PBEsol run on Sb_Si at the coincidence-site-lattice interface between Si-terminated NiSi₂(111) and N-terminated TiN(111), area per solute 0.88 nm², supercell with 7:12 surface cells, rotation angle 10.9°, in-plane strains in TiN of -2.8% and -2.8% (remark: not checked against measurements; an idealized interface, with no sites tried inside the TiN) finished: energy change on moving the solute from a substitutional site in bulk NiSi₂ to the most stable segregation site = -1.27 eV
r2SCAN run on Ru_Si substitutional defect at the Σ11 (113) symmetric [1-10]-tilt grain boundary in fluorite NiSi₂, substituted for the most compressed Si atom, one solute atom per 0.72 nm² of grain boundary (remark: not checked against measurements) finished: solute binding energy relative to a substitutional site in bulk NiSi₂, negative if bound = 0.53 eV
PBEsol run on Mn on a Si site at the Si-terminated NiSi₂(111)/O-terminated α-quartz SiO₂(0001) coincidence interface, area per solute 0.88 nm², supercell with 7:4 surface cells, rotation angle 19.1°, in-plane strains in SiO₂ of 2.4% and 2.4% (remark: not checked against measurements; an idealized interface, with no sites tried inside the SiO2; the partner has distorted) finished: energy change on moving the solute from a substitutional site in bulk NiSi₂ to the most stable segregation site = 0.33 eV